Pnma CaSnO3(100) on R-3m RbSmO2(10-14) by r2SCAN+rVV10 with HSE06 band edges (remark: 4f levels left out) => band offset VBM(CaSnO₃) − VBM(RbSmO₂) -0.87 eV, band offset CBM(CaSnO₃) − CBM(RbSmO₂) -1.54 eV
F-43m BP(100) on Fm-3m K2SnCl6(100) by r2SCAN+rVV10 with HSE06 band edges => band offset VBM(BP) − VBM(K₂SnCl₆) 2.65 eV, band offset CBM(BP) − CBM(K₂SnCl₆) 0.91 eV